[EAM (force field)] Co5Fe4 [No. 139]: single-crystal elastic constant C44 = 130.2 GPa, isotropic Poisson ratio (VRH) = 0.344, speed of sound (longitudinal, polycrystalline) = 5.736 km s⁻¹, transverse sound velocity vt of the polycrystalline aggregate = 2.799 km s⁻¹, elastic Debye temperature θD = 417.0 K
[PET-MAD-S 1.6 (machine-learned potential)] Al2CaSe4 [No. 97]: single-crystal elastic constant C44 = 24.84 GPa, isotropic Poisson ratio (VRH) = 0.288, speed of sound (longitudinal, polycrystalline) = 4.173 km s⁻¹, transverse sound velocity vt of the polycrystalline aggregate = 2.278 km s⁻¹, elastic Debye temperature θD = 257.6 K
[PBEsol] LiGaPb2O6 [P-31m]: single-crystal elastic constant C44 = 54.93 GPa, isotropic Poisson ratio (VRH) = 0.303, speed of sound (longitudinal, polycrystalline) = 5.143 km s⁻¹, transverse sound velocity vt of the polycrystalline aggregate = 2.736 km s⁻¹, elastic Debye temperature θD = 400.0 K
[MACE-MPA-0 (machine-learned potential)] Pt4PdFe4 [No. 139]: single-crystal elastic constant C44 = 114.6 GPa, highest Γ-point phonon frequency of the simulation cell = 212.8 1/cm, mixing enthalpy with respect to I4/mmm Fe4Pd5 and I4/mmm Fe4Pt5 = -2.300 meV/atom, isotropic Poisson ratio (VRH) = 0.316, speed of sound (longitudinal, polycrystalline) = 4.627 km s⁻¹, transverse sound velocity vt of the polycrystalline aggregate = 2.398 km s⁻¹
[PET-MAD-S 1.6 (machine-learned potential)] Zr8C4N [No. 166]: single-crystal elastic constant C44 = 80.38 GPa, highest Γ-point phonon frequency of the simulation cell = 601.5 1/cm, isotropic Poisson ratio (VRH) = 0.217, speed of sound (longitudinal, polycrystalline) = 6.391 km s⁻¹, transverse sound velocity vt of the polycrystalline aggregate = 3.841 km s⁻¹, elastic Debye temperature θD = 501.5 K
[SevenNet-0 (machine-learned potential)] In3Au4SbO8 [No. 166]: single-crystal elastic constant C44 = 9.47 GPa, highest Γ-point phonon frequency of the simulation cell = 561.3 1/cm, mixing enthalpy with respect to R-3m AuInO2 and R-3m AuSbO2 = -6.727 meV/atom, isotropic Poisson ratio (VRH) = 0.402, speed of sound (longitudinal, polycrystalline) = 3.808 km s⁻¹, transverse sound velocity vt of the polycrystalline aggregate = 1.539 km s⁻¹
[PBEsol] In2IrO6 [No. 136] (remark: doubtful): single-crystal elastic constant C44 = 66.22 GPa, isotropic Poisson ratio (VRH) = 0.375
[PBEsol] potassium bromide [No. 160]: single-crystal elastic constant C44 = 9.46 GPa, isotropic Poisson ratio (VRH) = 0.288, speed of sound (longitudinal, polycrystalline) = 2.994 km s⁻¹, transverse sound velocity vt of the polycrystalline aggregate = 1.634 km s⁻¹, elastic Debye temperature θD = 165.5 K; vs measured: KBr (Fm-3m): longitudinal speed of sound = 3.08 km/s (298 K); KBr (phase not stated): Debye temperature = 180 K (100 to 300 K, calorimetric, chosen to fit specific heat at 100-300 K); KBr (rock salt, Fm-3m): transverse speed of sound = 1.696 km/s (single crystal, 300 K, Hill average of single-crystal constants, ultrasonic pulse); KBr (rocksalt, Fm-3m): Poisson's ratio = 0.3
[MACE-MPA-0 (machine-learned potential)] Pt3Ni5 [P4/mmm]: single-crystal elastic constant C44 = 117.3 GPa, isotropic Poisson ratio (VRH) = 0.324, speed of sound (longitudinal, polycrystalline) = 4.863 km s⁻¹, transverse sound velocity vt of the polycrystalline aggregate = 2.481 km s⁻¹, elastic Debye temperature θD = 353.4 K
[PET-OMat-S (machine-learned potential)] AuMoV2 [No. 123]: single-crystal elastic constant C44 = 64.60 GPa, isotropic Poisson ratio (VRH) = 0.351, speed of sound (longitudinal, polycrystalline) = 4.919 km s⁻¹, transverse sound velocity vt of the polycrystalline aggregate = 2.354 km s⁻¹, elastic Debye temperature θD = 318.7 K
[PET-MAD-S 1.6 (machine-learned potential)] Al5Ga3As6Sb2 [No. 160]: single-crystal elastic constant C44 = 32.75 GPa, isotropic Poisson ratio (VRH) = 0.252, Vickers hardness predicted by an empirical model = 5.489 GPa
[PET-OMAD-S (machine-learned potential)] AgTa8 [No. 139]: single-crystal elastic constant C44 = 62.53 GPa, isotropic Poisson ratio (VRH) = 0.394, speed of sound (longitudinal, polycrystalline) = 3.810 km s⁻¹, transverse sound velocity vt of the polycrystalline aggregate = 1.592 km s⁻¹, elastic Debye temperature θD = 206.2 K